(110) VN surface (space group I4/mmm, #139) by r2SCAN -> specific surface energy 1.21 J/m^2
ScGaAl2O6 (space group R3), (01-15) surface by r2SCAN -> specific surface energy 1.71 J/m^2
(0001) tetradymite-type Sb2Te2Se surface (space group R-3m, #166) by r2SCAN+D4 -> specific surface energy 0.13 J/m^2
Mn2HfAl (space group Fm-3m), (210) surface by r2SCAN (remark: perhaps lowered by a distortion) -> specific surface energy 1.79 J/m^2